{"compound": "Si", "space_group": "Fd-3m", "system": "potassium interstitial at the 90° Shockley partial, Burgers vector 1/6⟨112⟩, line along ⟨110⟩, glide plane (111), core structure: glide set, with the single-period reconstruction, one defect per 15.4 Å of line", "method": "HSE06 on r2SCAN geometries", "remark": "the same calculation in r2SCAN missed its lab check; the clean core has a lower form, which was corrected for", "binding energy to the dislocation (positive = attractive) at a Fermi level 0.1 eV above the VBM [eV]": 2.83, "binding energy to the dislocation (positive = attractive) at a Fermi level 0.98 eV above the VBM [eV]": 2.61}
{"compound": "Ge", "space_group": "Fd-3m", "system": "Si replacing Ge at the 90° Lomer dislocation, Burgers vector 1/2⟨110⟩, line along ⟨110⟩, glide plane (001), core structure: 5/7 ring, one defect per 16.1 Å of line", "method": "HSE06 on r2SCAN geometries", "remark": "the same calculation in r2SCAN missed its lab check in Si; an electronic state is unsure; the crystal between the cell's cores is strongly sheared", "binding energy to the dislocation in charge state 0 (positive = attractive) [eV]": 0.17}
{"compound": "SiC", "space_group": "F-43m", "system": "Ti on Si's site at the Si core of the 30° Shockley partial, Burgers vector 1/6⟨112⟩, line along ⟨110⟩, glide plane (111), core structure: glide set, with its core atoms paired along the line, one defect per 12.3 Å of line", "method": "r2SCAN meta-GGA", "remark": "this method missed its lab check in Si", "binding energy to the dislocation in charge state 0 (positive = attractive) [eV]": 0.64}
{"compound": "GaAs", "space_group": "F-43m", "system": "O replacing As at the Ga-core Frank partial of vacancy type, b = 1/3⟨111⟩, ξ = ⟨110⟩, SF plane (111), best core geometry from the search, supercell length 16.0 Å per defect along the line", "method": "r2SCAN meta-GGA", "remark": "this method missed its lab check in Si; includes the potential of a charged line, which depends on the cell", "binding energy to the dislocation in charge state +1 (positive = attractive) [eV]": 0.94, "binding energy to the dislocation in charge state -1 (positive = attractive) [eV]": 1.43}